DFT results

Crystal; System; Method; Remark; Electron barrier (interface that the polarization points away from) [eV]; Electron barrier (interface that the polarization points toward) [eV]; Hole barrier (interface that the polarization points away from) [eV]; Hole barrier (interface that the polarization points toward) [eV]
ferroelectric o-phase (Pca21) Hf0.5Zr0.5O2 (001) layer between two grounded W (110) contacts; 8 cation planes thick, ordered alloy, bcc W strained to fit the film, single domain, polarization counted from cubic fluorite, with Sn in place of all the outermost cations at its top interface, polarized toward the top interface; LDA on r2SCAN+rVV10 geometries; "the same calculation in HSE06 missed its lab check; an interface reacted"; 1.49; 2.14; 2.57; 1.92